DFT results

Crystal & System & Method & Remark & Co-adsorption energy of both molecules before reaction (negative if bound) [eV] & Reaction energy (from the separated reactants to the separated products) [eV] & Reaction energy (from the separated reactants to the separated products, at the best site found) [eV] & Reaction energy (from the separated reactants to the adsorbed products, before desorption) [eV] & Desorption energy of the gaseous product [eV] \\
\hline
a-SiO$_2$ with 4.1 surface OH sites per nm² & etch step (*O)2Si(OH)2 + H2O(g) + NH3(g) → (*O)Si(OH)3 + *OH + NH3(g) (H2O breaking the Si-O back bond, with NH3 as the proton's relay; once the site has reacted with 1 H2O), reacting Si initially has O nearest neighbors at 1.61, 1.63, 1.63 and 1.63 Å and loses its bond to the one at 1.63 Å, 1.45 nm² cell & RPBE//r2SCAN+rVV10 & not checked against measurements; one patch of a glass that a learned potential made; one site of one small amorphous model; the surface is metastable, as it has a lower form & -0.64 & -0.05 & 0.06 & -0.03 & -0.02 \\